Simulation summary

bilayer of α-In2Se3-type Al2Se3 (fourfold side up) on α-In2Se3-type Al2Se3 (fourfold side down) sliding from AbBcA BcAaB to AbBcA CaBbC stacking, sites lettered from the bottom, anions in capitals; DFT-LDA (remark: not checked against measurements; a change to the β form may be easier than sliding); sliding barrier (out of AbBcA BcAaB stacking): 19.24 meV per unit cell; sliding barrier per area (out of AbBcA BcAaB stacking): 1.613 meV/Å²; sliding barrier (out of AbBcA CaBbC stacking): 9.37 meV per unit cell